Simulation summary

* α-quartz SiO₂(0001) with a silanol number of 9.7 OH/nm² (all geminal), etch step (*O)SiF3 + ClF3(g) → *OClF2 + SiF4(g) (ClF3 breaking the last Si-O back bond; once the site has reacted with 1 HF), computational cell spanning 1.44 nm² in the surface plane: HSE06-D3(BJ)//r2SCAN+rVV10 calculated gap of the thin slab with its surface states (before the step) 7.45 eV, highest occupied level of the slab (before the step, relative to vacuum) -9.12 eV, lowest unoccupied level of the slab (before the step, relative to vacuum) -1.67 eV, calculated gap of the thin slab with its surface states (after the step, with any gaseous product gone) 4.69 eV, highest occupied level of the slab (after the step, with any gaseous product gone, relative to vacuum) -9.27 eV, lowest unoccupied level of the slab (after the step, with any gaseous product gone, relative to vacuum) -4.57 eV
* Ge(110):H (1 H per top Ge), etch step (*Ge)(*GeH)2Ge(OCH3) + H2O(g) → (*Ge)(*GeH)Ge(OCH3)(OH) + *GeH2 (H2O breaking the Ge-Ge chain bond), computational cell spanning 1.36 nm² in the surface plane: HSE06-D3(BJ)//r2SCAN+rVV10 (remark: its k-points omit Γ, so the gap may be too wide) calculated gap of the thin slab with its surface states (before the step) 2.48 eV, highest occupied level of the slab (before the step, relative to vacuum) -5.02 eV, lowest unoccupied level of the slab (before the step, relative to vacuum) -2.53 eV, calculated gap of the thin slab with its surface states (at the transition state) 2.34 eV, calculated gap of the thin slab with its surface states (with the products adsorbed) 2.42 eV
* β-Si₃N₄(0001) slab with 6.0 NH₂ and 6.0 NH surface sites per nm², reaction N-H* + SiBr4 → N-SiBr3* + HBr (first ligand exchange), calculated in a cell of 1.50 square nanometers: HSE06-D3(BJ)//r2SCAN+rVV10 calculated gap of the thin slab with its surface states (before the step) 4.14 eV, highest occupied level of the slab (before the step, relative to vacuum) -4.87 eV, lowest unoccupied level of the slab (before the step, relative to vacuum) -0.73 eV, calculated gap of the thin slab with its surface states (after the step, with any gaseous product gone) 3.99 eV, highest occupied level of the slab (after the step, with any gaseous product gone, relative to vacuum) -5.50 eV, lowest unoccupied level of the slab (after the step, with any gaseous product gone, relative to vacuum) -1.51 eV